DFT results

[MACE-MPA-0 (machine-learned potential)] TiTaNbMo5 in Immm: energy of mixing from TiTa2Mo5 and TiNb2Mo5 in the I4/mmm structure = 0.563 meV/atom